1. Cu3Sn (P63/mmc): r2SCAN rms displacement along one axis at 298 K (Cu) 0.106 Å, rms displacement along one axis at 298 K (Sn) 0.086 Å
2. Ho6Zn23 (Fm-3m): r2SCAN rms displacement along one axis at 298 K (Ho) 0.084 Å, rms displacement along one axis at 298 K (Zn) 0.094 Å